reactant complex of the gas-phase ligand exchange Hf(N(CH3)2)4 + SiCl4 → Hf(N(CH3)2)3Cl + SiCl3N(CH3)2, singlet state by ωB97X-D3(BJ) -> entropy relative to the separated reactants at 298 K and 1 bar -224.7 J/(mol K), Hf–Cl distance for the extra bond between the two reactants 2.83 Å, order of the additional hafnium-chlorine bond between the two reacting species from Mayer analysis 0.29, Hirshfeld group charge Q of the atoms originating from the first reactant 0.04 e
reactant complex of the gas-phase ligand exchange Mo((CH3)3CN)2Cl2 + Al(CH3)3 → Mo((CH3)3CN)2(CH3)Cl + Al(CH3)2Cl, singlet state by ωB97X-D3(BJ) -> entropy relative to the separated reactants at 298 K and 1 bar -216.7 J/(mol K), Mo–H distance for the extra bond between the two reactants 2.35 Å, order of the additional molybdenum-hydrogen bond between the two reacting species from Mayer analysis 0.13, N–Al distance for the extra bond between the two reactants 1.99 Å, order of the additional nitrogen-aluminum bond between the two reacting species from Mayer analysis 0.47, Hirshfeld group charge Q of the atoms originating from the first reactant 0.16 e
reactant complex (RC) for the ligand-exchange reaction HfH₂I₂ + BH₃ → HfH₃I + BH₂I in the gas phase, singlet state by ωB97X-D3(BJ) -> entropy relative to the separated reactants at 298 K and 1 bar -146.2 J/(mol K), Hf–B distance for the extra bond between the two reactants 2.27 Å, order of the additional hafnium-boron bond between the two reacting species from Mayer analysis 0.56, Hf–H distance for the extra bond between the two reactants 2.09 Å, order of the additional hafnium-hydrogen bond between the two reacting species from Mayer analysis 0.32, H–B distance for the extra bond between the two reactants 1.25 Å
pre-reaction complex of the gas-phase protolysis Ru(OH)₂F₃ + H₂O → Ru(OH)₃F₂ + HF, doublet state by ωB97X-D3(BJ) -> entropy relative to the separated reactants at 298 K and 1 bar -135.5 J/(mol K), H–O distance for the extra bond between the two reactants 1.53 Å, order of the additional hydrogen-oxygen bond between the two reacting species from Mayer analysis 0.24, Hirshfeld group charge Q of the atoms originating from the first reactant -0.12 e, total spin population on the atoms of the first reactant 0.99
product complex of the gas-phase protolysis Sc(Me-amd)Cp2 + CH3OH → Sc(CH3O)Cp2 + HMe-amd, singlet; HMe-amd: N,N'-dimethylacetamidine, Me-amd: N,N'-dimethylacetamidinate by ωB97X-D3(BJ) -> entropy relative to the separated reactants at 298 K and 1 bar -184.0 J/(mol K), Hirshfeld group charge Q of the atoms originating from the first reactant 0.16 e
MoI₄·(CH₃)₂NNH₂ adduct preceding gas-phase protolysis to Mo(CH₃N(CH₃)NH)I3 and HI, triplet electronic state by ωB97X-D3(BJ) -> entropy relative to the separated reactants at 298 K and 1 bar -179.4 J/(mol K), Hirshfeld group charge Q of the atoms originating from the first reactant -0.42 e, total spin population on the atoms of the first reactant 1.97